Computed values

r2SCAN with semicore states predicts that an O atom (bonded to 2 In, 1 Ga and 1 Zn at 1.93 to 2.22 Å) in a-InGaZnO$_4$ (pristine structure from quench run 8) (remark: such values missed their lab check; a learned potential made the glass) has a ¹⁷O quadrupole coupling C_Q (eQV_zz/h) of -2.93 MHz.